Simulation summary

third intermediate in the aqueous cleavage of the Si-O bond of Si(OH)2F-OSi(OH)3 (a cluster model of SiO2) by water (helped by NH4⁺), 3 further explicit waters, etchant at 1 mol/L, associative path; at this point: adduct by B3LYP-D4/C-PCM => length of the Si–O bond to the leaving group 1.919 Å
gas-phase dissociation HfCp(OMe)2⁻ → HfCp(OMe)⁻ + OCH3 by ωB97M-V//ωB97X-D3(BJ) (remark: not checked against measurements; more diffuse functions might bind the anion more; the ion is at best metastable) => energy of dissociation at 0 K 4.69 eV
gas-phase dissociative ionization e⁻ + Ti(NHMe)(OMe)3 → Ti(OMe)3 + NHMe⁺ (rearranged) + 2 e⁻ by ωB97M-V//ωB97X-D3(BJ) (remark: not checked against measurements) => thermochemical threshold E_th(0 K) 8.97 eV
HfI4 adsorbed on Si(100)-(2×1), with one OH and one H on each dimer, and every OH on the same side of the row, coverage 0.85 per nm², intact by r²SCAN+rVV10 => Bader charge on the adsorbate (net, positive for electron loss) 0.03 e, change in vacuum level on adsorption 0.88 eV
fluorinated m-HfO2(-111) at a coverage of 18.3 F atoms nm⁻², surface F atom (bonded to Hf, and to Al of the adsorbate; 0.4 Å below the adsorbate-free surface's top heavy atom) beside reacted AlMe3 (split into CH3Al (on F) and C2H6 (with no bond to the surface)), adsorbate coverage of 0.76 per nm² by HSE06 ΔSCF on r²SCAN+rVV10 geometries (remark: its lab check passed, but had no case like this; the surface is metastable, as it has a lower form; other products may be lower; less sure, as electrons probably drifted into a level that the hole pulls down) => fluorine 1s ionisation energy referred to the adsorbate-free surface's vacuum level after calibration against a single measured line 693.28 eV
clean (110) surface of molybdenum, MoCl5 adsorbed on a full inhibitor layer of 2,2,6,6-tetramethyl-3,5-heptanedione (enol) (bound by Hthd → C11H19O2* + ½ H2; 1.3 per nm²), surface cell area 1.54 nm² by transition-state theory on optB88-vdW//r²SCAN+rVV10 (remark: not checked against measurements; its electronic state is in doubt; with estimated vibrations) => activation energy for molecular desorption from the Arrhenius equation at 400 °C 5.48 eV, log10(k_des/s⁻¹) for molecular desorption at 250 °C -34.8, log10(k_des/s⁻¹) for molecular desorption at 400 °C -23.0, log10(k_des/s⁻¹) for molecular desorption at 550 °C -15.5
SiO2 (amorphous, densified), one HCl molecule, in the ring of 8 Si and 8 O forming one cell's limiting constriction, whose centre lies 1.77 Å from the nearest atom of the undistorted network, shortest contact 1.71 Å for H···O by transition-state theory on r²SCAN+rVV10 (remark: not checked against measurements; the glass is a bond-switching model; for the intact gas, which may also react with the glass; uncertain by an order of magnitude or more; a real film may be far more permeable) => decadic logarithm of the gas permeability coefficient in mol·m⁻¹·s⁻¹·Pa⁻¹ for that cell at infinite dilution and 25 °C -50.2, decadic logarithm of the gas permeability coefficient in mol·m⁻¹·s⁻¹·Pa⁻¹ for that cell at infinite dilution and 200 °C -37.5, decadic logarithm of the gas permeability coefficient in mol·m⁻¹·s⁻¹·Pa⁻¹ for that cell at infinite dilution and 400 °C -31.1, decadic logarithm of the gas permeability coefficient in mol·m⁻¹·s⁻¹·Pa⁻¹ for that cell at infinite dilution and 900 °C -24.4
melt-quenched amorphous InGaZnO4 (quench rate 3 K/ps), O atom (bonded to 1 In and 2 Zn at 1.87 to 2.07 Å), defect-free, melt-quenched sample 1 by HSE06 on r²SCAN geometries (remark: such values missed their lab check; a learned potential made the glass) => ¹⁷O quadrupolar coupling constant C_Q 3.68 MHz